r2SCAN predicts that Sr<sub>2</sub>PtCu<sub>3</sub>Sb<sub>4</sub> in P-4m2 has a Fermi-level DOS projected onto Sr 4d orbitals (per eV per Sr atom) of 0.25, a Fermi-level DOS projected onto Pt 5d orbitals (per eV per Pt atom) of 0.43, a Fermi-level DOS projected onto Cu 3d orbitals (per eV per Cu atom) of 0.13, a Fermi-level DOS projected onto Sb 5s orbitals (per eV per Sb atom) of 0.035 and a Fermi-level DOS projected onto Sb 5p orbitals (per eV per Sb atom) of 0.47.
r2SCAN predicts that orthorhombic Er<sub>5</sub>Si<sub>4</sub> has a Fermi-level DOS projected onto Er 5d orbitals (per eV per Er atom) of 0.96 and a Fermi-level DOS projected onto Si 3p orbitals (per eV per Si atom) of 0.20.
r2SCAN predicts that Y<sub>2</sub>PdPt in Pmc2<sub>1</sub> has a Fermi-level DOS projected onto Y 4d orbitals (per eV per Y atom) of 0.80, a Fermi-level DOS projected onto Pd 4d orbitals (per eV per Pd atom) of 0.097 and a Fermi-level DOS projected onto Pt 5d orbitals (per eV per Pt atom) of 0.12.
r2SCAN gives Rh<sub>5</sub>Ir<sub>4</sub>Zn in P4/mmm a Fermi-level DOS projected onto Rh 4d orbitals (per eV per Rh atom) of 1.05, a Fermi-level DOS projected onto Ir 5d orbitals (per eV per Ir atom) of 1.14 and a Fermi-level DOS projected onto Zn 3d orbitals (per eV per Zn atom) of 0.024.
r2SCAN gives YNiRh2Ga4 in R-3m a Fermi-level DOS projected onto Y 4d orbitals (per eV per Y atom) of 0.48, a Fermi-level DOS projected onto Ni 3d orbitals (per eV per Ni atom) of 0.59, a Fermi-level DOS projected onto Rh 4d orbitals (per eV per Rh atom) of 0.63, a Fermi-level DOS projected onto Ga 4s orbitals (per eV per Ga atom) of 0.045 and a Fermi-level DOS projected onto Ga 4p orbitals (per eV per Ga atom) of 0.27.
r2SCAN predicts that CaAg4ZnGa2 in R-3m has a Fermi-level DOS projected onto Ca 3d orbitals (per eV per Ca atom) of 0.44, a Fermi-level DOS projected onto Ag 4d orbitals (per eV per Ag atom) of 0.054, a Fermi-level DOS projected onto Zn 3d orbitals (per eV per Zn atom) of 0.005, a Fermi-level DOS projected onto Ga 4s orbitals (per eV per Ga atom) of 0.061 and a Fermi-level DOS projected onto Ga 4p orbitals (per eV per Ga atom) of 0.58.
r2SCAN+rVV10 predicts that PuCBr in C2/m has a Fermi-level DOS projected onto Pu 6d orbitals (per eV per Pu atom) of 0.036, a Fermi-level DOS projected onto Pu 5f orbitals (per eV per Pu atom) of 0.37, a Fermi-level DOS projected onto C 2p orbitals (per eV per C atom) of 0.027 and a Fermi-level DOS projected onto Br 4p orbitals (per eV per Br atom) of 0.011.
r2SCAN+rVV10 predicts that AgBi<sub>4</sub>Te<sub>7</sub> in P-3m1 has a Fermi-level DOS projected onto Ag 4d orbitals (per eV per Ag atom) of 0.41, a Fermi-level DOS projected onto Bi 6s orbitals (per eV per Bi atom) of 0.12, a Fermi-level DOS projected onto Bi 6p orbitals (per eV per Bi atom) of 0.078, a Fermi-level DOS projected onto Te 5s orbitals (per eV per Te atom) of 0.010 and a Fermi-level DOS projected onto Te 5p orbitals (per eV per Te atom) of 0.76.